The (100) surface of PtCu5 [C2/m] (15.7 Å film) was studied in AM05 (remark: doubtful: it includes the strain energy of another functional's geometry), where its surface energy equals 2.03 J/m2.
Within PBE+D3, the (110) surface of aluminum arsenide AlAs (6.0 Å thick) (remark: doubtful: it includes the strain energy of another functional's geometry) is found to have a surface energy of 0.98 J/m2.
ordered In₀.₆Ga₀.₄(100) surface [I4/mmm, tetragonal] (5.1 Å thick) was studied in PBE, where its surface energy equals 0.46 J/m2.
Within PBEsol, the (100) surface of Sc3In2N5 [C2/m] (4.7 Å film) is found to have a surface energy of 2.98 J/m2.
In experiments on NaCl (Fm-3m), the surface energy is 0.3 J/m² (in air, splitting). The (110) surface of sodium chloride NaCl (10.0 Å thick) was studied in PBE+D3 (remark: doubtful: it includes the strain energy of another functional's geometry), where its surface energy equals 0.49 J/m2.
The (11-20) surface of TiClF [P63/mmc] (8.1 Å film) was studied in PBEsol (remark: doubtful: it includes the strain energy of another functional's geometry), where its surface energy equals -0.18 J/m2.
The (11-20) surface of magnesium titanium boride MgTiB₄ [P6/mmm, hexagonal] (6.0 Å thick) was studied in PET-MAD-S 1.6 (machine-learned potential), where its surface energy equals 3.25 J/m2.
Experimentally, Ag (Fm-3m) has a mean surface energy of 1.12 J/m² (at the melting point). The (111) surface of Ag [Fm-3m] (16.4 Å film) was studied in r2SCAN+SOC, where its surface energy equals 0.92 J/m2.
CSi₄(010) surface [C2/m, monoclinic] (7.0 Å thick) was studied in PBEsol, where its surface energy equals 1.15 J/m2.
The (010) surface of PtNiGe2 [P21/m] (5.4 Å film) was studied in PBEsol, where its surface energy equals 1.53 J/m2.
Within CHGNet 0.3.0 (machine-learned potential), the (001) surface of galena (PbS) (15.1 Å thick) is found to have a surface energy of 0.10 J/m2.
The (100) surface of magnesium zinc oxide MgZn₂O₃ [C2, monoclinic] (9.7 Å thick) was studied in PET-OMAD-S (machine-learned potential), where its surface energy equals 1.22 J/m2.